PET-OMAD-S (machine-learned potential) gives cubic potassium tantalum oxide (applied [110]–[001] shear of +1.5%) an elastic strain energy of 0.822 meV per atom and a shear component of the stress tensor of 1.388 GPa.
r2SCAN predicts that the magnesium titanium tin oxide Mg4TiSnO8 [P-1, No. 2] ((001) in-plane biaxial strain of -1.5%, no out-of-plane cell relaxation) has an elastic strain energy of 6.583 meV per atom and an average in-plane normal stress (+ tensile, − compressive) of -5.563 GPa.
PET-OMAD-S (machine-learned potential) gives CaC2 (calcium acetylide) [I4/mmm, No. 139] ((110) in-plane biaxial strain of -1.2%) an elastic strain energy of 2.689 meV per atom and an average in-plane normal stress (+ tensile, − compressive) of -2.455 GPa.
PBEsol predicts that Sc2Pd2Pb intermetallic [P4/mbm, No. 127] ((110) in-plane biaxial strain of +3%) (remark: doubtful) has an elastic strain energy of 15.13 meV per atom.
r2SCAN gives Sr2TeSeV4O16 [C2/m, No. 12] (+1% uniaxial deformation along [100]) an elastic strain energy of 0.121 meV per atom and a uniaxial stress (tension positive) of 0.542 GPa.
MACE-MPA-0 (machine-learned potential) gives Co6Sn5Al intermetallic [Cmmm, No. 65] ((010) in-plane biaxial strain of +1.2%) an elastic strain energy of 1.792 meV per atom and an average in-plane normal stress (+ tensile, − compressive) of 1.549 GPa.
MACE-MPA-0 (machine-learned potential) predicts that Al6C3N2 [R-3m, No. 166] (+0.5% uniaxial deformation along [1-100]) has an elastic strain energy of 0.236 meV per atom and a uniaxial stress (tension positive) of 1.321 GPa.
PBEsol predicts that HgZn4S2Te3 [R3m, No. 160] ((0001) in-plane biaxial strain of +1%, no out-of-plane cell relaxation) has an elastic strain energy of 1.638 meV per atom and an average in-plane normal stress (+ tensile, − compressive) of 1.150 GPa.
r2SCAN+D3(BJ) predicts that CN6O [Pnma, No. 62] ((001) in-plane biaxial strain of +2.25%, no out-of-plane cell relaxation) (remark: doubtful: the pseudopotential, basis or grid may have caused an error) has an elastic strain energy of -0.146 meV per atom and an average in-plane normal stress (+ tensile, − compressive) of 0.611 GPa.
LDA gives the tin telluride Sn2Te3 [R-3m, No. 166] ((0001) in-plane biaxial strain of +2.4%) (remark: doubtful) an elastic strain energy of 3.741 meV per atom.
MACE-MPA-0 (machine-learned potential) gives Mo3Pt3Co2 [Pmm2] (+1.5% shear strain between [001] and [100]) an elastic strain energy of 1.000 meV per atom and a shear component of the stress tensor of 1.479 GPa.
PET-OMat-S (machine-learned potential) gives MnFe14Co intermetallic [Cmmm, No. 65] (+1% uniaxial deformation along [100]) an elastic strain energy of 0.553 meV per atom and a uniaxial stress (tension positive) of 1.520 GPa.
PET-OMat-S (machine-learned potential) predicts that the scandium indium germanide Sc5In4Ge [P4/mmm, No. 123] ((110) in-plane biaxial strain of +3%) has an elastic strain energy of 11.53 meV per atom and an average in-plane normal stress (+ tensile, − compressive) of 2.660 GPa.
SevenNet-l3i5 (machine-learned potential) gives the copper gold sulfide Cu3AuS2 [R32, No. 155] (+4.5% strain along the [0001] axis, no transverse cell relaxation) an elastic strain energy of 5.821 meV per atom and a uniaxial stress (tension positive) of 1.930 GPa.
SevenNet-l3i5 (machine-learned potential) predicts that Pt2Pd8MgInGe2 [I4/mmm, No. 139] ((001) in-plane biaxial strain of +3.6%) has an elastic strain energy of 13.20 meV per atom and an average in-plane normal stress (+ tensile, − compressive) of 3.289 GPa.
MACE-MPA-0 (machine-learned potential) gives ordered PtSi0.25Ge0.75 [Pm, No. 6] ((100) in-plane biaxial strain of -1%) an elastic strain energy of 1.774 meV per atom and an average in-plane normal stress (+ tensile, − compressive) of -1.739 GPa.
PET-OMat-S (machine-learned potential) gives the sodium zinc arsenide NaZn4As3 [R-3m, No. 166] (+1.6% strain along the [11-20] axis, no transverse cell relaxation) an elastic strain energy of 1.457 meV per atom and a uniaxial stress (tension positive) of 1.367 GPa.
rev-vdW-DF2 gives Cd2Hg2STe3 [P3m1] (-1% biaxial strain in the (0001) plane) an elastic strain energy of 1.433 meV per atom and an average in-plane normal stress (+ tensile, − compressive) of -0.680 GPa.
PET-OMat-S (machine-learned potential) predicts that Ge [P43212] (+3% biaxial strain in the (100) plane) has an elastic strain energy of 14.32 meV per atom and an average in-plane normal stress (+ tensile, − compressive) of 3.285 GPa.
r2SCAN gives Ruddlesden–Popper Sr4Ti3O10 (applied [110]–[001] shear of +3%) an elastic strain energy of 3.231 meV per atom and a shear component of the stress tensor of 2.721 GPa.
MACE-MPA-0 (machine-learned potential) gives Sc4Au3Cu intermetallic [P4/mmm, No. 123] ((001) in-plane biaxial strain of +1.5%) an elastic strain energy of 3.307 meV per atom and an average in-plane normal stress (+ tensile, − compressive) of 1.866 GPa.
PET-MAD-S 1.6 (machine-learned potential) gives cubic perovskite BaNbO3 ((111) in-plane biaxial strain of +0.5%) an elastic strain energy of 0.623 meV per atom and an average in-plane normal stress (+ tensile, − compressive) of 1.452 GPa.
r2SCAN+D3(BJ)-ATM gives Mo3Te4 [R-3] (+2% uniaxial strain along [0001], other dimensions held) an elastic strain energy of 1.640 meV per atom and a uniaxial stress (tension positive) of 0.976 GPa.
PET-MAD-S 1.6 (machine-learned potential) gives Ga5AlN3As3 [P3m1] (+1.2% biaxial strain in the (0001) plane) an elastic strain energy of 2.797 meV per atom and an average in-plane normal stress (+ tensile, − compressive) of 2.212 GPa.